Calculated properties

1. Tl2AgCaCl5 in Cmc21: r2SCAN+rVV10 shifted to the HSE06 gap n (E ∥ a, λ = 589 nm) 2.02, refractive index along the b axis at 589 nm 2.02, refractive index along the c axis at 589 nm 2.00
2. Ba11InAs9 in Iba2, No. 45: r2SCAN+rVV10 cell volume per atom 33.6 A^3/atom
3. Na2FeRhO4 in P2/m, No. 10: r2SCAN+U average spin moment ms per Fe site including the moments it induces 5 μ_B
4. CsUP3O11 in P21/c, No. 14: r²SCAN minimum phosphorus–oxygen bond distance d_min 1.47 Å, minimum uranium–oxygen bond distance d_min 1.77 Å, minimum cesium–oxygen bond distance d_min 3.08 Å
5. RbKNaH3 in P21/m, No. 11: r²SCAN Vzz(Rb) 3.03 ×10²¹ V/m², ηQ(Rb) 0.50, unsigned quadrupole coupling constant (QCC) of Rb 9.78 MHz, maximum rubidium nuclear quadrupole resonance (NQR) frequency 5.09 MHz, Vzz(K) -0.97 ×10²¹ V/m², ηQ(K) 0.11
6. PaTiI6 in P-31m, No. 162: r2SCAN+U+rVV10 barycentre of the filled part of the I 5p band referenced to the valence band edge Ev -2.97 eV
7. AgTeSe2 in I4/mmm, No. 139: r²SCAN average Bader volume per Ag atom 19.5 Å3, average Bader volume per Te atom 26.8 Å3, average Bader volume per Se atom 24.0 Å3
8. TiPd12In3 in P4/mmm, No. 123: r²SCAN ε″ (interband, 3 eV) 15, ε″ (interband, 5 eV) 5.3
9. Ca4MgAg5 in P4/mmm, No. 123: r²SCAN ε″ (interband, 3 eV) 3.5, ε″ (interband, 5 eV) 2.7
10. Ba5IrSb2 in Pnma, No. 62: r2SCAN+rVV10 formation energy from the elements -0.94 eV per atom
11. Cu2HfS3 in P21/m, No. 11: r2SCAN+rVV10 cohesive energy with SOC 4.89 eV per atom
12. Na2MgSi5O12 in P2/c, No. 13: HSE theoretical band-gap energy 7.01 eV